First-principles data

Compound  System  Method  Remark  Quadrupole coupling C_Q of ¹¹⁵In [MHz]  Field-gradient asymmetry η
InGaZnO4 (amorphous, low density, 5.53 g/cm³)  In atom (with a share of the trapped electrons; neighbours O at 2.12, 2.18, 2.25 and 2.41 Å; nearest metal In at 2.84 Å; 1.97 Å from the defect) at an O vacancy holding one H (charge -1; as H on metal; the missing O was bonded to 4 In; nearest metals In at 1.9 Å, In at 2.0 Å, In at 2.5 Å, In at 2.7 Å and Ga at 3.6 Å)  LAK on r²SCAN geometries  such values missed their lab check, which had only other elements; a learned potential made the glass; metals trap two of the electrons, and in HSE06 such forms are almost never as stable as charge +1; includes a lasting rearrangement of the glass  -273  0.84